Task: estimate the r2SCAN+rVV10 and r2SCAN result for KH7C3O3 (C2/m).
Answer: average LO phonon energy 59 meV

Task: estimate the r2SCAN result for ZrAuIn (F4̄3m) (remark: signs depend on the cell's orientation).
Answer: second-order NLO tensor element d14 -426 pm/V

Q: What does HSE06+SOC give for holes in Zn₂GeF₆ (P3̄1m)?
A: The Seebeck coefficient (1e+18 cm⁻³ doping, 600 K) is 662 μV/K, the Seebeck coefficient (1e+19 cm⁻³ doping, 600 K) is 464 μV/K, the Seebeck coefficient (1e+20 cm⁻³ doping, 600 K) is 271 μV/K and the Seebeck coefficient (1e+21 cm⁻³ doping, 600 K) is 113 μV/K.

Q: What does r2SCAN+SOC give for electrons in the conduction band of Zn₂P₂S₆ (C2/m)?
A: The Seebeck coefficient (1e+18 cm⁻³ doping, 300 K) is -369 μV/K, the Seebeck coefficient (1e+19 cm⁻³ doping, 300 K) is -183 μV/K, the Seebeck coefficient (1e+20 cm⁻³ doping, 300 K) is -67 μV/K and the Seebeck coefficient (1e+21 cm⁻³ doping, 300 K) is -76 μV/K.